| Crystal | Space group | System | Theory | Result | experimental value |
|---|---|---|---|---|---|
| Au2SnGe | Pmmn | spin-orbit: if heavy | Eliashberg theory (on r2SCAN's linear response, with PBEsol's spin-orbit correction) | isotropic Eliashberg Tc 2.2 K; r2SCAN superconducting critical temperature from the anisotropic Eliashberg equations with any spin–orbit coupling (SOC) correction applied 2.3 K; electron-phonon coupling parameter λel-ph 0.78; logarithmic average phonon frequency ω_log in r2SCAN, including any spin-orbit correction 5.9 meV; γ (r2SCAN, with SOC correction if any) 5.52 mJ/(mol K²); clean-limit London penetration depth (r2SCAN, with any spin-orbit correction) 40 nm | - |
| Tc4C | R-3m | spin-orbit: if heavy | isotropic Eliashberg theory in r2SCAN | isotropic Eliashberg Tc 6.2 K | - |
| Zr7TaN8 | P6_3/mmc | - | isotropic Eliashberg theory in r2SCAN | isotropic Eliashberg Tc 4.5 K | - |
| Ba3Ga2Ge4 | P31m | - | isotropic Eliashberg theory in r2SCAN | isotropic Eliashberg Tc 5.8 K | - |
| GeSbTe3 | R3m | spin-orbit: if heavy | Eliashberg theory (on r2SCAN's linear response, with PBEsol's spin-orbit correction) | isotropic Eliashberg Tc 1.1 K; r2SCAN superconducting critical temperature from the anisotropic Eliashberg equations with any spin–orbit coupling (SOC) correction applied 1.2 K; electron-phonon coupling parameter λel-ph 0.59; logarithmic average phonon frequency ω_log in r2SCAN, including any spin-orbit correction 7.0 meV; γ (r2SCAN, with SOC correction if any) 9.25 mJ/(mol K²); clean-limit London penetration depth (r2SCAN, with any spin-orbit correction) 71 nm | - |
| Ti2V3C5 | R-3m | spin-orbit: if heavy | isotropic Eliashberg theory in r2SCAN | isotropic Eliashberg Tc 7.5 K | - |
| Ru2B | P6_3/mmc | spin-orbit: if heavy | isotropic Eliashberg theory in r2SCAN | isotropic Eliashberg Tc 0.0 K | - |
| TmZnGa | P63mc | - | isotropic Eliashberg theory in r2SCAN | isotropic Eliashberg Tc 0.0 K | - |
| Mo4Zn5Ga5 | Cmmm | spin-orbit: if heavy | isotropic Eliashberg theory in r2SCAN | isotropic Eliashberg Tc 1.1 K | - |
| NdZn2Al2 | I4/mmm | - | isotropic Eliashberg theory in r2SCAN | isotropic Eliashberg Tc 0.0 K | - |
| ScZrNb3C3N2 | R3m | spin-orbit: if heavy | isotropic Eliashberg theory in r2SCAN | isotropic Eliashberg Tc 14.9 K | - |
| Nb4C3O2 | Cm | - | isotropic Eliashberg theory in r2SCAN | isotropic Eliashberg Tc 6.5 K | - |
| Mg3B4H2 | P-3m1 | spin-orbit: if heavy | isotropic Eliashberg theory in r2SCAN | isotropic Eliashberg Tc 16.8 K | - |
| BaZnGa | P6/mmm | spin-orbit: if heavy | isotropic Eliashberg theory in r2SCAN | isotropic Eliashberg Tc 1.0 K | - |
| Ba4LaO5 | I4 | - | isotropic Eliashberg theory in r2SCAN | isotropic Eliashberg Tc 0.0 K | - |
| Hf3ON3 | I-43m | spin-orbit: if heavy | Eliashberg theory (on r2SCAN's linear response, with PBEsol's spin-orbit correction) | isotropic Eliashberg Tc 22.4 K; r2SCAN superconducting critical temperature from the anisotropic Eliashberg equations with any spin–orbit coupling (SOC) correction applied 24.5 K; electron-phonon coupling parameter λel-ph 1.36; logarithmic average phonon frequency ω_log in r2SCAN, including any spin-orbit correction 20.4 meV; γ (r2SCAN, with SOC correction if any) 8.76 mJ/(mol K²); clean-limit London penetration depth (r2SCAN, with any spin-orbit correction) 138 nm | - |
| Ti2MoZn | Fm-3m | spin-orbit: if heavy | isotropic Eliashberg theory in r2SCAN | isotropic Eliashberg Tc 7.5 K | - |
| YMg4Zr4 | I4/mmm | spin-orbit: if heavy | isotropic Eliashberg theory in r2SCAN | isotropic Eliashberg Tc 3.1 K | - |
| Ir6Zn2B | Fm-3m | spin-orbit: if heavy | Eliashberg theory (on r2SCAN's linear response, with PBEsol's spin-orbit correction) | isotropic Eliashberg Tc 6.1 K; r2SCAN superconducting critical temperature from the anisotropic Eliashberg equations with any spin–orbit coupling (SOC) correction applied 6.4 K; electron-phonon coupling parameter λel-ph 0.83; logarithmic average phonon frequency ω_log in r2SCAN, including any spin-orbit correction 13.0 meV; γ (r2SCAN, with SOC correction if any) 35.02 mJ/(mol K²); clean-limit London penetration depth (r2SCAN, with any spin-orbit correction) 76 nm | - |
| TiV5C6 | C2/m | - | isotropic Eliashberg theory in r2SCAN | isotropic Eliashberg Tc 14.7 K | - |
| ZrNbC2 | R-3m | spin-orbit: if heavy | isotropic Eliashberg theory in r2SCAN | isotropic Eliashberg Tc 6.6 K | - |
| TiVTc2 | Fm-3m | - | isotropic Eliashberg theory in PBEsol | isotropic Eliashberg Tc 0.6 K | - |
| ZrRhIn | P-62m | - | isotropic Eliashberg theory in r2SCAN | isotropic Eliashberg Tc 5.4 K | - |
| Sc3ZrC3O | Pm-3m | - | isotropic Eliashberg theory in PBEsol | isotropic Eliashberg Tc 1.7 K | - |
| Ti3Ta3C4N2 | P-3m1 | spin-orbit: if heavy | Eliashberg theory (on r2SCAN's linear response, with PBEsol's spin-orbit correction) | isotropic Eliashberg Tc 9.0 K; r2SCAN superconducting critical temperature from the anisotropic Eliashberg equations with any spin–orbit coupling (SOC) correction applied 9.4 K; electron-phonon coupling parameter λel-ph 0.74; logarithmic average phonon frequency ω_log in r2SCAN, including any spin-orbit correction 28.2 meV; γ (r2SCAN, with SOC correction if any) 16.72 mJ/(mol K²); clean-limit London penetration depth (r2SCAN, with any spin-orbit correction) 38 nm | - |
| LaRh3B2 | P6/mmm | spin-orbit: if heavy | isotropic Eliashberg theory in r2SCAN | isotropic Eliashberg Tc 6.1 K | superconducting temperature 2.82 K (CaCu5 type) |
| Sc4Tc3Ni | Im-3m | spin-orbit: if heavy | isotropic Eliashberg theory in r2SCAN | isotropic Eliashberg Tc 12.9 K | - |
| rock-salt InAs | Fm-3m | - | isotropic Eliashberg theory in r2SCAN | isotropic Eliashberg Tc 8.2 K | - |
| Ti3Ru3AsP2 | P-6 | - | isotropic Eliashberg theory in r2SCAN | isotropic Eliashberg Tc 12.2 K | - |
| Mo7Tc | Im-3m | spin-orbit: if heavy | isotropic Eliashberg theory in r2SCAN | isotropic Eliashberg Tc 10.0 K | - |
| Y2AgSi3 | P-6m2 | spin-orbit: if heavy | isotropic Eliashberg theory in r2SCAN | isotropic Eliashberg Tc 2.0 K | - |
| Nb3B2C2 | R-3m | spin-orbit: if heavy | isotropic Eliashberg theory in r2SCAN | isotropic Eliashberg Tc 4.4 K | - |